LAK predicts that Ni₅Ag₄ (space group I4/mmm, No. 139) has a total magnetic moment per atom of 0.35 μB per atom.

GAM gives KIn2TiCl6 (space group R3) a total magnetic moment per atom of 0.10 μB per atom.

LDA gives Ni₃Fe (space group I4/mmm, No. 139) a total magnetic moment per atom of 1.09 μB per atom. When Fe0.25Ni0.75 (Pm-3m) is measured, the saturation moment per atom is 1.22 μB (single crystal, 300 K, atomically ordered, volume magnetization).

PBEsol predicts that P3-type NaVS₂ (+2% uniaxial strain along [11-20]) (remark: not the ground state) has a total magnetic moment per atom of 0.50 μB per atom.

TASK predicts that ErTeBr (space group Pmmn, No. 59) (on the lattice of ErSeBr) has a total magnetic moment per atom of 0.97 μB per atom.

BEEF-vdW gives CoCu₇ (space group P2/m, No. 10) a total magnetic moment per atom of 0.16 μB per atom.

LDA gives MgCoC₄N₄Se₄ (space group I4̄, No. 82) a total magnetic moment per atom of 0.21 μB per atom.

PBEsol predicts that MgMn₂O₃ (space group C2/m, No. 12) has a total magnetic moment per atom of 1.60 μB per atom.

PBEsol+SOC gives CoCu (space group P3̄m1, No. 164) (at 10 GPa) a total magnetic moment per atom of 0.77 μB per atom.

LDA predicts that Cr2AsTe6 (space group P-31m) (on the lattice of Cr2SbTe6) has a total magnetic moment per atom of 0.48 μB per atom.

HSEsol predicts that La₂Er₂In₂O (space group I4/mmm, No. 139) has a total magnetic moment per atom of 0.85 μB per atom.

r²SCAN gives MnFeSn (space group Pnma, No. 62) a total magnetic moment per atom of 2.12 μB per atom.

PBEsol predicts that CrPt₅ (space group Cmmm, No. 65) has a total magnetic moment per atom of 0.41 μB per atom.

AK13 gives Ba2UCuO6 (space group I4/m) a total magnetic moment per atom of 0.10 μB per atom.

optB88-vdW predicts that MnFePtPd (space group Imm2) (on the lattice of MnFePtNi) has a total magnetic moment per atom of 0.00 μB per atom.

LDA predicts that NiFeCo₆ (space group Cmmm, No. 65) has a total magnetic moment per atom of 1.53 μB per atom.

PBEsol gives La₃TiAl₂O₉ (space group P3̄m1, No. 164) a total magnetic moment per atom of 0.06 μB per atom.

HSE06 gives Na₂MnTeO₆ (space group R3, No. 146) (spins alternating (10-10) planes) a total magnetic moment per atom of 0.00 μB per atom.

OFR2 gives BaLaMn2S5 (space group P4/mmm) (-0.75% biaxial strain in the (001) plane) a total magnetic moment per atom of 0.98 μB per atom.

r²SCANh gives Cu2NiO2 (space group C2/c) (spins up-up-down-down) a total magnetic moment per atom of 0.00 μB per atom.

rev-vdW-DF2 predicts that VCdI₄ (space group C2/m, No. 12) has a total magnetic moment per atom of 0.50 μB per atom.

LDA+U gives ordered K₀.₅Rb₀.₅UO₃ (space group Fm3̄m, No. 225) (+3% uniaxial strain along [111]) a total magnetic moment per atom of 0.20 μB per atom.

HSE06 predicts that MgCdCoAs₂O₈ (space group P1, No. 1) (-0.8% biaxial strain in the (001) plane) has a total magnetic moment per atom of 0.23 μB per atom.

rev-vdW-DF2 predicts that α-TiCl3 (space group R-3) (on the lattice of CrCl3) has a total magnetic moment per atom of 0.25 μB per atom.

r²SCAN+rVV10 predicts that TiVMn2S8 (space group P-1) has a total magnetic moment per atom of 0.58 μB per atom.

HSE06 predicts that Hf₃Cr₂C₂N₃ (space group I4mm, No. 107) has a total magnetic moment per atom of 0.57 μB per atom.

rMGGAC predicts that Fe₆CGe₂ (space group P6̄2m, No. 189) has a total magnetic moment per atom of 1.48 μB per atom.

r²SCAN predicts that LaMn₂ (space group Fd3̄m, No. 227) (on the lattice of LaAl2) has a total magnetic moment per atom of 2.23 μB per atom.

HSE06 gives LaCrCl₂F₄ (space group I4/mmm, No. 139) a total magnetic moment per atom of 0.38 μB per atom.

r²SCAN predicts that Ag₂AlFeCl₆I₂ (space group P1, No. 1) (spins alternating (010) planes) has a total magnetic moment per atom of 0.00 μB per atom.

vdW-DF-cx gives LaCrO₄ (space group I4₁/a, No. 88) (spins alternating (001) planes) a total magnetic moment per atom of 0.00 μB per atom.

HSE06 predicts that NpSi2 (space group C2/c) (+3% biaxial strain in the (001) plane) has a total magnetic moment per atom of 0.00 μB per atom.